Calculated properties

Calculations on Bi1 Cl6 Li1 Mg1 (space group #146) (gap: HSE06, wavelength: 589, thickness: 500) with an independent-particle absorption spectrum (r2SCAN+rVV10, shifted to HSE06's gap) yield a computed offset of the absorption edge above E$_{g}$ of 0.03 eV, a spread in the absorption edge across light polarizations of 0.33 eV, an abs. coeff. (589 nm) of 0.00 per μm, a maximum theoretical power conversion efficiency (PCE) of a solar absorber layer 500 nm thick of 0.0 %, an optical constant n at 589 nm of 1.98 and a refractive-index anisotropy at 589 nm of 0.089.

Calculations on STF-type SiGeO4 at 345 K and 6 bar (5% Cl2 in N2) with VASP (PBE-D3) yield a gas selectivity of 66.0.